crystal; symmetry; system; theory; theoretical E_gap [eV]
RhPtCuAl; F-43m; at 6 GPa; WC; 0.00